Calculated properties

Within PBEsol, PtCoO₂ delafossite (-1.2% biaxial strain parallel to (0001)) (remark: without LO-TO splitting) is found to have a highest phonon wavenumber at q = 0 (without LO–TO splitting) of 708 1/cm. Experiment gives unstrained PtCoO2 (delafossite, R-3m) a highest zone-centre phonon of 728 cm⁻¹ (A1g, highest of Raman-active modes only, Raman scattering).
Within PBEsol, HfCuSiP (space group P4/nmm, #129) (remark: without LO-TO splitting) is found to have a highest phonon wavenumber at q = 0 (without LO–TO splitting) of 355 1/cm.